DFT results

r2SCAN gives Co$_{3}$Sc$_{4}$ (space group R$\bar{3}$m) an elastic constant C$_{11}$ of 140 GPa, an elastic constant C$_{12}$ of 43.6 GPa, an elastic constant C$_{13}$ of 54.9 GPa, an elastic constant C$_{33}$ of 119 GPa, an elastic constant C$_{44}$ of 64.5 GPa and an elastic constant C$_{14}$ of 24.6 GPa.
r2SCAN gives WRuB (space group C2/m) an ε$_{2}$^inter(3 eV) of 25 and an ε$_{2}$^inter(5 eV) of 15.
HSE06 gives double perovskite YBa$_{2}$SbO$_{6}$ a calculated E$_{g}$ of 5.7 eV.
r2SCAN predicts that Sc$_{3}$SbN$_{2}$ (space group P6$_{3}$/mmc) has an ε$_{2}$^inter(3 eV) of 4.4 and an ε$_{2}$^inter(5 eV) of 6.7.
r²SCAN+U predicts that CuGeO3 (space group Pbam) has an average net Bader charge per Cu atom of 1.25 e, an average net Bader charge per Ge atom of 2.49 e and an average net Bader charge per O atom of -1.25 e.
r2SCAN gives Ni$_{2}$W (space group Immm) an average interband dielectric loss factor ε″ over the 800–2500 nm band of 32.
HSE06 gives Bi$_{2}$Sr$_{3}$Te$_{2}$S$_{4}$ (space group R$\bar{3}$m) a calculated direct band gap of 1.56 eV, a calculated energy gap including spin-orbit interaction of 0.56 eV and a calculated SOC-corrected minimum direct gap of 0.56 eV.
r²SCAN+rVV10 gives C7H5Br2O2Re (space group P21/m) an E above hull of 222 meV per atom, an atomisation energy per atom of 5.10 eV/atom, a ρ of 3.40 g/cm³ and a heat of formation with spin-orbit effects included of -0.251 eV/atom.
r2SCAN gives La$_{2}$SeF$_{4}$ (space group P4$_{2}$/mnm) a Pugh's ductility index (B/G) of 2.60, a speed of longitudinal sound waves of 4.84 km/s, a shear wave velocity of 2.44 km/s, an average acoustic velocity of 2.74 km/s, a θ$_{D}$ of 319 K and a minimum lattice contribution to the thermal conductivity of 0.83 W/m·K.
r²SCAN shifted to the HSE06 gap predicts that RhRuF6 (space group R-3) has a refractive index for 589 nm light polarised normal to the c axis of 2.40 and a c-axis refractive index at 589 nm of 2.54.
r²SCAN+rVV10 gives NaInBr3 (space group R3) a CBM effective mass of 1.40 m_0.
r2SCAN gives GaZrSc (space group I4mm) a hyperbolic bandwidth of 0.00 eV and an average interband dielectric loss factor ε″ over the 800–2500 nm band of 35.
r²SCAN+rVV10 shifted to the HSE06 gap gives BiCsSiS$_{4}$ (space group P2$_{1}$/c) a photon energy at which the direct absorption coefficient reaches 1 μm⁻¹ of 3.39 eV, a calculated onset–gap separation (E$_{onset}$ − E$_{gap}$) of 0.24 eV, a photon energy at which the direct absorption coefficient reaches 10 μm⁻¹ of 3.48 eV, a direct contribution to the absorption coefficient at 589 nm of 0.00 per μm and a photovoltaic efficiency limit of a 0.5 μm film from direct optical transitions of 1.9 %.
r2SCAN gives Sn$_{2}$MgSc$_{2}$ (space group Cmc2$_{1}$) a shortest Mg–Sn bond length of 2.73 angstrom and a shortest Sc–Sn bond length of 2.98 angstrom.
r2SCAN gives Ti2(PO4)2(SeO4) (space group Cc) a formation energy per atom of -2.3 eV/atom.
r2SCAN gives BaAu2GaAl (space group I-4m2) a Ba 5p orbital occupancy per atom of 6.0, a DOS-weighted average of E − E$_{F}$ over occupied Ba 5p states of -13.49 eV, an Au 5d orbital occupancy per atom of 9.6, a DOS-weighted average of E − E$_{F}$ over occupied Au 5d states of -5.05 eV, a Ga 4s orbital occupancy per atom of 1.4 and a DOS-weighted average of E − E$_{F}$ over occupied Ga 4s states of -6.19 eV.